{"formula": "F-covered Si(100)-p(2×1) with all dimers doubly occupied (one F per dimer Si)", "case": "I atom (in H2ISi; bonded to Si) of reacted SiH2I2 (split into FH2ISi (with F from the slab, with no bond to the surface) and I (on Si)), 0.85 nm⁻² coverage", "xc": "PBEsol ΔSCF on r²SCAN+rVV10 geometries", "remark": "not checked against measurements; other products may be lower", "I 3d5/2 XPS chemical shift referenced to the I atom bonded to Si in the free SiH2I2 molecule [eV]": -0.66}
{"formula": "hydroxylated (-111) surface of monoclinic ZrO2 with 4.5 bridging OH groups per nm²", "case": "I atom (bonded to C, and to Zr of the surface) of intact adsorbed EtI, 0.75 nm⁻² coverage", "xc": "PBEsol ΔSCF on r²SCAN+rVV10 geometries", "remark": "not checked against measurements", "core-level I 3d5/2 binding-energy shift (relative to I bonded to C in gaseous EtI) [eV]": -0.71}
{"formula": "bare Mo(110)", "case": "I atom (bonded to 3 Mo of the surface) of reacted TiI4 (split into I3Ti (on Mo) and I (on Mo)), coverage 0.89 per nm²", "xc": "r²SCAN ΔSCF on r²SCAN+rVV10 geometries", "remark": "not checked against measurements; other products may be lower", "core-level I 3d5/2 binding-energy shift (relative to I bonded to Ti in gaseous titanium tetraiodide, after adding the adsorbate-free surface's work function) [eV]": -1.32, "initial-state part of the I 3d5/2 shift (relative to I bonded to Ti in gaseous titanium tetraiodide, after adding the adsorbate-free surface's work function) [eV]": 0.95, "final-state (screening) part of the I 3d5/2 shift (relative to I bonded to Ti in gaseous titanium tetraiodide, after adding the adsorbate-free surface's work function) [eV]": -2.27}